Calculated properties

DFT (r2SCAN) gives Ba4Ag3Au [Pmm2] a ratio of absorption cross-section to particle volume for a small sphere suspended in water at wavelengths of 400 to 700 nm of 39 μm²/μm³ and a ratio of absorption cross-section to particle volume for a small sphere suspended in water at wavelengths of 700 to 1350 nm of 8.6 μm²/μm³.
DFT (r2SCAN) predicts that Mg4Pt15Al [P4/mmm] has a ratio of absorption cross-section to particle volume for a small sphere suspended in water at wavelengths of 400 to 700 nm of 13 μm²/μm³ and a ratio of absorption cross-section to particle volume for a small sphere suspended in water at wavelengths of 700 to 1350 nm of 4.3 μm²/μm³.
DFT (r2SCAN) predicts that W5Cr [Cmmm] has a ratio of absorption cross-section to particle volume for a small sphere suspended in water at wavelengths of 400 to 700 nm of 10 μm²/μm³ and a ratio of absorption cross-section to particle volume for a small sphere suspended in water at wavelengths of 700 to 1350 nm of 4.5 μm²/μm³.
DFT (r2SCAN) gives La2Ga3Al3 [Pm] a ratio of absorption cross-section to particle volume for a small sphere suspended in water at wavelengths of 400 to 700 nm of 13 μm²/μm³ and a ratio of absorption cross-section to particle volume for a small sphere suspended in water at wavelengths of 700 to 1350 nm of 3.3 μm²/μm³.
r²SCAN+rVV10 predicts that Ba2Cu2SbP [P-6m2] has a ratio of absorption cross-section to particle volume for a small sphere suspended in water at wavelengths of 400 to 700 nm of 13 μm²/μm³ and a ratio of absorption cross-section to particle volume for a small sphere suspended in water at wavelengths of 700 to 1350 nm of 1.7 μm²/μm³.
DFT (r2SCAN) predicts that Zr3Ta3FeGa2 [P-62m] has a ratio of absorption cross-section to particle volume for a small sphere suspended in water at wavelengths of 400 to 700 nm of 14 μm²/μm³ and a ratio of absorption cross-section to particle volume for a small sphere suspended in water at wavelengths of 700 to 1350 nm of 4.8 μm²/μm³.
DFT (r2SCAN) gives La2Ag2Si3 [Cmcm] a ratio of absorption cross-section to particle volume for a small sphere suspended in water at wavelengths of 400 to 700 nm of 13 μm²/μm³ and a ratio of absorption cross-section to particle volume for a small sphere suspended in water at wavelengths of 700 to 1350 nm of 4.9 μm²/μm³.
DFT (r2SCAN) gives La3Ti2N6 [I4/mmm] a ratio of absorption cross-section to particle volume for a small sphere suspended in water at wavelengths of 400 to 700 nm of 7.1 μm²/μm³ and a ratio of absorption cross-section to particle volume for a small sphere suspended in water at wavelengths of 700 to 1350 nm of 2.9 μm²/μm³.
DFT (r2SCAN) gives Ru2GeSb [Pmc21] a ratio of absorption cross-section to particle volume for a small sphere suspended in water at wavelengths of 400 to 700 nm of 9.9 μm²/μm³ and a ratio of absorption cross-section to particle volume for a small sphere suspended in water at wavelengths of 700 to 1350 nm of 3.6 μm²/μm³.
DFT (r2SCAN) gives LaZnAl2 [Pnma] a ratio of absorption cross-section to particle volume for a small sphere suspended in water at wavelengths of 400 to 700 nm of 14 μm²/μm³ and a ratio of absorption cross-section to particle volume for a small sphere suspended in water at wavelengths of 700 to 1350 nm of 5.8 μm²/μm³.
DFT (r2SCAN) gives LaScSn [I4/mmm] a ratio of absorption cross-section to particle volume for a small sphere suspended in water at wavelengths of 400 to 700 nm of 18 μm²/μm³ and a ratio of absorption cross-section to particle volume for a small sphere suspended in water at wavelengths of 700 to 1350 nm of 4.5 μm²/μm³.
DFT (r2SCAN) predicts that Ba2Pt2Ag [Immm] has a ratio of absorption cross-section to particle volume for a small sphere suspended in water at wavelengths of 400 to 700 nm of 17 μm²/μm³ and a ratio of absorption cross-section to particle volume for a small sphere suspended in water at wavelengths of 700 to 1350 nm of 7.1 μm²/μm³.
r²SCAN+rVV10 gives InSn4Te5 [Immm] a ratio of absorption cross-section to particle volume for a small sphere suspended in water at wavelengths of 400 to 700 nm of 9.0 μm²/μm³ and a ratio of absorption cross-section to particle volume for a small sphere suspended in water at wavelengths of 700 to 1350 nm of 2.0 μm²/μm³.
DFT (r2SCAN) predicts that TaH2 [Fm-3m] has a ratio of absorption cross-section to particle volume for a small sphere suspended in water at wavelengths of 400 to 700 nm of 16 μm²/μm³ and a ratio of absorption cross-section to particle volume for a small sphere suspended in water at wavelengths of 700 to 1350 nm of 7.2 μm²/μm³.
DFT (r2SCAN) predicts that Zr3GaO [Cmcm] has a ratio of absorption cross-section to particle volume for a small sphere suspended in water at wavelengths of 400 to 700 nm of 15 μm²/μm³ and a ratio of absorption cross-section to particle volume for a small sphere suspended in water at wavelengths of 700 to 1350 nm of 6.8 μm²/μm³.
DFT (r2SCAN) predicts that YPtCu4 [F-43m] has a ratio of absorption cross-section to particle volume for a small sphere suspended in water at wavelengths of 400 to 700 nm of 17 μm²/μm³ and a ratio of absorption cross-section to particle volume for a small sphere suspended in water at wavelengths of 700 to 1350 nm of 7.4 μm²/μm³.
DFT (r2SCAN) predicts that Zr3Rh9Sn3Si2 [P-62m] has a ratio of absorption cross-section to particle volume for a small sphere suspended in water at wavelengths of 400 to 700 nm of 13 μm²/μm³ and a ratio of absorption cross-section to particle volume for a small sphere suspended in water at wavelengths of 700 to 1350 nm of 4.7 μm²/μm³.
DFT (r2SCAN) predicts that SrCaCuSi3 [Fmmm] has a ratio of absorption cross-section to particle volume for a small sphere suspended in water at wavelengths of 400 to 700 nm of 10 μm²/μm³ and a ratio of absorption cross-section to particle volume for a small sphere suspended in water at wavelengths of 700 to 1350 nm of 6.2 μm²/μm³.
DFT (r2SCAN) gives Mo2CrB2 [Immm] a ratio of absorption cross-section to particle volume for a small sphere suspended in water at wavelengths of 400 to 700 nm of 12 μm²/μm³ and a ratio of absorption cross-section to particle volume for a small sphere suspended in water at wavelengths of 700 to 1350 nm of 4.3 μm²/μm³.
DFT (r2SCAN) predicts that Zr4NS5 [C2/m] has a ratio of absorption cross-section to particle volume for a small sphere suspended in water at wavelengths of 400 to 700 nm of 20 μm²/μm³ and a ratio of absorption cross-section to particle volume for a small sphere suspended in water at wavelengths of 700 to 1350 nm of 5.5 μm²/μm³.
DFT (r2SCAN) predicts that Sr2In7Sn [P-4m2] has a ratio of absorption cross-section to particle volume for a small sphere suspended in water at wavelengths of 400 to 700 nm of 11 μm²/μm³ and a ratio of absorption cross-section to particle volume for a small sphere suspended in water at wavelengths of 700 to 1350 nm of 4.4 μm²/μm³.
DFT (r2SCAN) predicts that Nb3CrRu2 [Cmmm] has a ratio of absorption cross-section to particle volume for a small sphere suspended in water at wavelengths of 400 to 700 nm of 8.4 μm²/μm³ and a ratio of absorption cross-section to particle volume for a small sphere suspended in water at wavelengths of 700 to 1350 nm of 3.2 μm²/μm³.
DFT (r2SCAN) gives Hf6TaIn5 [Cmmm] a ratio of absorption cross-section to particle volume for a small sphere suspended in water at wavelengths of 400 to 700 nm of 13 μm²/μm³ and a ratio of absorption cross-section to particle volume for a small sphere suspended in water at wavelengths of 700 to 1350 nm of 5.4 μm²/μm³.
DFT (r2SCAN) predicts that Er2Pt [Pnma] has a ratio of absorption cross-section to particle volume for a small sphere suspended in water at wavelengths of 400 to 700 nm of 21 μm²/μm³ and a ratio of absorption cross-section to particle volume for a small sphere suspended in water at wavelengths of 700 to 1350 nm of 7.7 μm²/μm³.
DFT (r2SCAN) gives RuIrZn [I4mm] a ratio of absorption cross-section to particle volume for a small sphere suspended in water at wavelengths of 400 to 700 nm of 8.4 μm²/μm³ and a ratio of absorption cross-section to particle volume for a small sphere suspended in water at wavelengths of 700 to 1350 nm of 3.5 μm²/μm³.
DFT (r2SCAN) predicts that SrMgIn2 [P4/mmm] has a ratio of absorption cross-section to particle volume for a small sphere suspended in water at wavelengths of 400 to 700 nm of 19 μm²/μm³ and a ratio of absorption cross-section to particle volume for a small sphere suspended in water at wavelengths of 700 to 1350 nm of 2.6 μm²/μm³.
DFT (r2SCAN) gives Zr2Ni2Zn3 [C2/m] a ratio of absorption cross-section to particle volume for a small sphere suspended in water at wavelengths of 400 to 700 nm of 15 μm²/μm³ and a ratio of absorption cross-section to particle volume for a small sphere suspended in water at wavelengths of 700 to 1350 nm of 5.2 μm²/μm³.
DFT (r2SCAN) gives ScPd6Pt [P4/mmm] a ratio of absorption cross-section to particle volume for a small sphere suspended in water at wavelengths of 400 to 700 nm of 13 μm²/μm³ and a ratio of absorption cross-section to particle volume for a small sphere suspended in water at wavelengths of 700 to 1350 nm of 4.8 μm²/μm³.
DFT (r2SCAN) gives YAu3Ga3 [P21/m] a ratio of absorption cross-section to particle volume for a small sphere suspended in water at wavelengths of 400 to 700 nm of 14 μm²/μm³ and a ratio of absorption cross-section to particle volume for a small sphere suspended in water at wavelengths of 700 to 1350 nm of 4.3 μm²/μm³.
r²SCAN+rVV10 gives Ba3RhBi [Pm-3m] a ratio of absorption cross-section to particle volume for a small sphere suspended in water at wavelengths of 400 to 700 nm of 17 μm²/μm³ and a ratio of absorption cross-section to particle volume for a small sphere suspended in water at wavelengths of 700 to 1350 nm of 4.7 μm²/μm³.
DFT (r2SCAN) predicts that SrAg6Au6 [Immm] has a ratio of absorption cross-section to particle volume for a small sphere suspended in water at wavelengths of 400 to 700 nm of 35 μm²/μm³ and a ratio of absorption cross-section to particle volume for a small sphere suspended in water at wavelengths of 700 to 1350 nm of 3.1 μm²/μm³.
DFT (r2SCAN) gives HfNb2Pd9 [I4/mmm] a ratio of absorption cross-section to particle volume for a small sphere suspended in water at wavelengths of 400 to 700 nm of 7.3 μm²/μm³ and a ratio of absorption cross-section to particle volume for a small sphere suspended in water at wavelengths of 700 to 1350 nm of 3.5 μm²/μm³.